First-principles data

orthorhombic SrPbCu2O4 (Imm2, orthorhombic); r2SCAN meta-GGA; D_calc 7.46 g/cc; energy relative to competing phases 81 meV per atom; cohesive energy of the solid 4.36 eV/atom
tetragonal Rb2ZnPdF6 (I4/m, tetragonal); r2SCAN+rVV10; D_calc 4.94 g/cc; cohesive energy of the solid 3.78 eV/atom
rhombohedral Ni5O8 (R-3m, rhombohedral); r2SCAN+U; D_calc 5.25 g/cc
cubic MgMnNiGa (F-43m, cubic); r2SCAN meta-GGA; D_calc 6.10 g/cc; cohesive energy of the solid 3.27 eV/atom; Fermi-level density of states 0.48 per eV per atom
triclinic (C4H4N2)(C2Br4) (P-1, triclinic); r2SCAN+rVV10; D_calc 2.72 g/cc; energy relative to competing phases 388 meV per atom; cohesive energy of the solid 4.29 eV/atom
Na4P2S6 (C2/m); r2SCAN+rVV10; D_calc 2.17 g/cc; energy relative to competing phases -46 meV per atom; cohesive energy of the solid 3.52 eV/atom
tetragonal Mn4PdPt (P4/mmm, tetragonal); r2SCAN meta-GGA; D_calc 9.73 g/cc; cohesive energy of the solid 4.22 eV/atom; Fermi-level density of states 0.35 per eV per atom
GdHg2In5 (I4/mmm); r2SCAN meta-GGA; D_calc 9.35 g/cc; energy relative to competing phases 67 meV per atom; cohesive energy of the solid 2.33 eV/atom; Fermi-level density of states 0.45 per eV per atom
monoclinic Sc2GeF8 (C2/m, monoclinic); r2SCAN+rVV10; D_calc 3.18 g/cc; energy relative to competing phases 24 meV per atom; cohesive energy of the solid 5.48 eV/atom
tetragonal Mn6Ir2N (I4/mmm, tetragonal); r2SCAN meta-GGA; D_calc 10.47 g/cc; energy relative to competing phases 49 meV per atom; cohesive energy of the solid 4.66 eV/atom; Fermi-level density of states 0.57 per eV per atom
monoclinic Ni2F7 (Cm, monoclinic); r2SCAN+U; D_calc 3.76 g/cc; energy relative to competing phases 95 meV per atom
orthorhombic HfFe2Ge2 (Pbcm, orthorhombic); r2SCAN meta-GGA; D_calc 10.00 g/cc; cohesive energy of the solid 4.97 eV/atom; Fermi-level density of states 0.43 per eV per atom
rhombohedral NaLiBa2H6 (R-3m, rhombohedral); r2SCAN meta-GGA; D_calc 3.69 g/cc; energy relative to competing phases 31 meV per atom; cohesive energy of the solid 2.61 eV/atom
tetragonal Li2NiF6 (P4_2/mnm, tetragonal); r2SCAN meta-GGA; D_calc 3.50 g/cc; energy relative to competing phases 9 meV per atom; cohesive energy of the solid 3.88 eV/atom
tetragonal Ba2InO3Cl (P4/nmm, tetragonal); r2SCAN+rVV10; D_calc 5.90 g/cc; energy relative to competing phases -31 meV per atom; cohesive energy of the solid 5.08 eV/atom
tetragonal Co5Pd13Sn2 (P4/mmm, tetragonal); DFT (PBE); D_calc 10.70 g/cc; energy relative to competing phases 69 meV per atom; cohesive energy of the solid 4.13 eV/atom; Fermi-level density of states 0.95 per eV per atom
fergusonite YbNbO4; r2SCAN meta-GGA; D_calc 7.67 g/cc; energy relative to competing phases -96 meV per atom; cohesive energy of the solid 6.57 eV/atom
orthorhombic MgFeGa2 (Pnma, orthorhombic); r2SCAN meta-GGA; D_calc 5.77 g/cc; energy relative to competing phases 91 meV per atom; cohesive energy of the solid 3.07 eV/atom; Fermi-level density of states 0.19 per eV per atom
RaCaSn (Pnma); r2SCAN meta-GGA; D_calc 5.32 g/cc; cohesive energy of the solid 3.01 eV/atom
monoclinic CuMn2F6 (P2_1/c, monoclinic); r2SCAN+U; D_calc 4.26 g/cc
cubic CsFe2F6; r2SCAN meta-GGA; D_calc 4.14 g/cc; energy relative to competing phases -31 meV per atom; cohesive energy of the solid 4.43 eV/atom; Fermi-level density of states 0.45 per eV per atom
monoclinic NaMn2Br6 (C2, monoclinic); r2SCAN meta-GGA; D_calc 4.31 g/cc; cohesive energy of the solid 2.87 eV/atom; Fermi-level density of states 0.24 per eV per atom
hexagonal LiCdP (P6_3mc, hexagonal); r2SCAN+rVV10; D_calc 4.47 g/cc; energy relative to competing phases 65 meV per atom; cohesive energy of the solid 2.66 eV/atom
rhombohedral Li4NiCo3O8 (R-3m, rhombohedral); r2SCAN meta-GGA; D_calc 5.06 g/cc; energy relative to competing phases 5 meV per atom; cohesive energy of the solid 4.69 eV/atom; Fermi-level density of states 0.22 per eV per atom